Computed values

## GaAlNP in Pmm2, orthorhombic
WC results
remark: doubtful
N(E) within ~0.2 eV of E_F: 0.040 states/eV per atom

## Mn3RuGe4 in R3, rhombohedral, pressure: 4 GPa
optB86b-vdW results
N(E) within ~0.2 eV of E_F: 0.577 states/eV per atom
DOS spin polarization near E_F: -18.69 %
max. atomic spin moment m_s: 2.299 μ_B

## NiRu in P4/mmm
DFT-LDA results
N(E) within ~0.2 eV of E_F: 1.318 states/eV per atom
average v_F: 3.829 10⁵ m/s

## Ba2TiPbO6 in P4/mmm
PW91 results
remark: doubtful
N(E) within ~0.2 eV of E_F: 0.048 states/eV per atom